{"compound": "orthorhombic perovskite gadolinium orthogallate (100)/orthorhombic barium metaniobate (010)", "method": "r2SCAN+rVV10", "work per unit area to separate the interface into two free surfaces [J/m2]": 1.65, "shortest interatomic distance across the interface [Å]": 1.89, "dipole-induced potential shift at the interface [eV]": -0.01}
{"compound": "1L-MoTe2 covered by La0.7Al0.3O0.91N0.39", "method": "r²SCAN", "remark": "a learned potential made the glass; this method failed its lab check", "insulator density [g/cm3]": 5.341, "optical dielectric constant of the insulator": 4.471}
{"compound": "Fd-3m Bi2Ru2O7(111) on Pmn21 Ag3PS4(010)", "method": "r2SCAN+rVV10 with HSE06 band edges", "remark": "this method failed a lab check: a barrier's change between two metals on one substrate", "Schottky barrier to the conduction band [eV]": 0.80, "Schottky barrier to the valence band [eV]": 1.49}
{"compound": "gallium nitride covered by BO0.91N0.39", "method": "r2SCAN with hybrid band edges", "remark": "a learned potential made the glass; this method failed a lab check: barrier for electrons", "conduction band lineup (BO0.91N0.39 measured from GaN) [eV]": 4.502}
{"compound": "1L-zirconium trisulfide/1L-hafnium nitride bromide", "method": "r2SCAN+rVV10", "binding energy E_b [meV Å⁻²]": 15.24, "interlayer distance [Å]": 3.422, "interface dipole (ID) [eV]": 0.03}
{"compound": "orthorhombic LaRh(010)/orthorhombic silver copper sulfide (010)", "method": "r2SCAN+rVV10", "remark": "this method failed a lab check: work of separation", "work per unit area to separate the interface into two free surfaces [J/m2]": 1.93}
{"compound": "interface between copper(111) and zinc metatitanate (10−14)", "method": "r2SCAN+rVV10", "interfacial distance [Å]": 1.48}
{"compound": "chlorine interstitial at the NiGe(010)/Ge(001) interface", "system": "1.55×10¹⁴ cm⁻²", "method": "HSE", "remark": "another sort of site lies lower; a nearly equal site gives another shift; a lone dopant may differ; an idealized interface; the same calculation in r2SCAN failed its lab check", "n-type Schottky barrier height [eV]": 0.66, "hole barrier height [eV]": 0.09}
{"compound": "interface between CuPd(110) and hafnium silicate (100)", "method": "r2SCAN+rVV10", "interfacial distance [Å]": 1.84}
{"compound": "amorphous SiO2/largely crystalline HfO2 with a layer of Lu-Gd oxide containing 75% Lu and 25% Gd", "method": "r²SCAN", "remark": "a learned potential made the glass", "Vth change [V]": -0.373, "added stack thickness Δt [Å]": 2.473, "formation energy E_f per cation (crystalline oxide reference) [eV]": 0.120}
{"compound": "interface between cobalt aluminide (110) and tantalum monoboride (101)", "method": "r2SCAN+rVV10", "reversible work per unit area to separate the interface into two free surfaces [J/m2]": 4.07, "work of adhesion (lesser of the work of separation and twice the metal surface energy) [J/m2]": 4.07, "Young contact angle θ_Y [deg]": 59, "interfacial distance [Å]": 1.68}
{"compound": "C2/m Ga4GeO8(20-1) on P63/mmc SrAgP(0001)", "method": "r2SCAN+rVV10 with HSE06 band edges", "valence band lineup (Ga4GeO8 measured from SrAgP) [eV]": -4.08, "conduction band lineup (Ga4GeO8 measured from SrAgP) [eV]": -0.78}
{"compound": "indium phosphide/In0.625Al0.3125Ga0.0625As0.875P0.125 interface (substrate: InP(001))", "method": "HSE06+SOC", "conduction band lineup (In0.625Al0.3125Ga0.0625As0.875P0.125 measured from InP) [eV]": 0.019, "valence band lineup (InP measured from In0.625Al0.3125Ga0.0625As0.875P0.125) [eV]": -0.241, "calculated bandgap of InP [eV]": 1.384, "calculated bandgap of In0.625Al0.3125Ga0.0625As0.875P0.125 [eV]": 1.162}
{"compound": "Co3Ta/zirconia stack", "method": "r2SCAN with HSE06 band edges", "remark": "a learned potential made the glass; doubtful", "Schottky barrier to the valence band [eV]": 3.803}
{"compound": "P-3m1 Er2O2Se(0001) on Fm-3m Cs2TeCl6(111)", "method": "r2SCAN+rVV10 with HSE06 band edges", "remark": "4f levels left out", "valence band lineup (Er2O2Se measured from Cs2TeCl6) [eV]": 2.51, "conduction band lineup (Er2O2Se measured from Cs2TeCl6) [eV]": 2.29}
{"compound": "orthorhombic AgCu2PS4(010)/orthorhombic Y3TaO7(110) interface", "method": "r2SCAN+rVV10 with HSE06 band edges", "valence band lineup (AgCu2PS4 measured from Y3TaO7) [eV]": 2.35, "conduction band lineup (AgCu2PS4 measured from Y3TaO7) [eV]": -0.22}
{"compound": "crystalline tantalum trialuminide/zirconia stack, with 7 O/nm² at the interface", "method": "r²SCAN", "remark": "a learned potential made the glass", "vacuum work function of the separated metal slab [eV]": 4.390, "unrelaxed work of adhesion [J/m2]": 2.651}
{"compound": "crystalline AuRu on amorphous ZrO2", "method": "r²SCAN", "remark": "a learned potential made the glass; this method failed its lab check", "Φ_m,eff [eV]": 4.666}
{"compound": "rhombohedral diyttrium carbide (0001)/cubic germanium telluride (111)", "method": "r2SCAN+rVV10", "remark": "this method failed a lab check: work of separation", "work per unit area to separate the interface into two free surfaces [J/m2]": 2.33}
{"compound": "monoclinic tantalum diantimonide (001) on top of tetragonal AlInAs2(100) [zincblende (110)]", "method": "r2SCAN+rVV10 with HSE06 band edges", "remark": "this method failed a lab check: a barrier's change between two metals on one substrate", "Schottky barrier to the conduction band [eV]": 0.79, "Schottky barrier to the valence band [eV]": 0.61}
{"compound": "interface between indium(101) and V-terminated vanadium aluminum carbide (0001)", "method": "r2SCAN+rVV10", "reversible work per unit area to separate the interface into two free surfaces [J/m2]": 3.14, "work of adhesion (lesser of the work of separation and twice the metal surface energy) [J/m2]": 1.03, "Young contact angle θ_Y [deg]": 0, "interfacial distance [Å]": 2.33}
{"compound": "hexagonal tantalum diboride (0001)/1T-PtTe2(0001)", "method": "r2SCAN+rVV10", "work per unit area to separate the interface into two free surfaces [J/m2]": 2.19, "shortest interatomic distance across the interface [Å]": 2.69, "junction contact potential [eV]": 0.43}
{"compound": "P213 RhSi(100) on I41/amd ZrSiO4(110)", "method": "r2SCAN+rVV10 with HSE06 band edges", "remark": "this method failed a lab check: a barrier's change between two metals on one substrate", "Schottky barrier to the conduction band [eV]": 1.60, "Schottky barrier to the valence band [eV]": 4.89}
{"compound": "P42/mnm RuO2(100) on Pnma GdGaO3(001)", "method": "r2SCAN+rVV10", "shortest interatomic distance across the interface [Å]": 1.89, "dipole-induced potential shift at the interface [eV]": 0.90}
{"compound": "Lu3Si5 on Si(111), with segregated B", "method": "r²SCAN", "interface energy [J/m2]": 0.45}
{"compound": "interface between titanium aluminide (101) and Ti-terminated Ti2SC(0001)", "method": "r2SCAN+rVV10", "reversible work per unit area to separate the interface into two free surfaces [J/m2]": 3.92, "work of adhesion (lesser of the work of separation and twice the metal surface energy) [J/m2]": 3.92, "Young contact angle θ_Y [deg]": 24, "interfacial distance [Å]": 2.44}
{"compound": "YLuO3/lead metastannate interface (substrate: LaLuO3(001))", "method": "a dielectric-dependent hybrid+SOC", "valence band lineup (YLuO3 measured from PbSnO3) [eV]": -0.134, "calculated bandgap of YLuO3 [eV]": 6.034, "calculated bandgap of PbSnO3 [eV]": 2.843}
{"compound": "K(110) on MoB(112) (α-MoB structure)", "method": "r2SCAN+rVV10", "reversible work per unit area to separate the interface into two free surfaces [J/m2]": 1.22, "work of adhesion (lesser of the work of separation and twice the metal surface energy) [J/m2]": 0.26, "Young contact angle θ_Y [deg]": 0, "interfacial distance [Å]": 2.52}
{"compound": "cubic Co2MnSi(110) on top of orthorhombic perovskite potassium niobate (010)", "method": "r2SCAN+rVV10 with HSE06 band edges", "remark": "this method failed a lab check: a barrier's change between two metals on one substrate", "Schottky barrier to the conduction band [eV]": -0.09, "Schottky barrier to the valence band [eV]": 3.38}
{"compound": "cubic aluminum arsenide (110)/cubic copper(I) bromide (110) interface", "method": "r2SCAN+rVV10", "remark": "not checked against measurements", "valence band lineup (AlAs measured from CuBr) [eV]": -0.29, "conduction band lineup (AlAs measured from CuBr) [eV]": 0.52}
{"compound": "interface between sodium(110) and dititanium nitride (111)", "method": "r2SCAN+rVV10", "reversible work per unit area to separate the interface into two free surfaces [J/m2]": 0.99, "work of adhesion (lesser of the work of separation and twice the metal surface energy) [J/m2]": 0.53, "Young contact angle θ_Y [deg]": 0, "interfacial distance [Å]": 2.63}
{"compound": "Im-3m Ta(110) on Imm2 Cu2SnTe3(010)", "method": "r2SCAN+rVV10", "work per unit area to separate the interface into two free surfaces [J/m2]": 2.33, "shortest interatomic distance across the interface [Å]": 2.61, "junction contact potential [eV]": 0.45}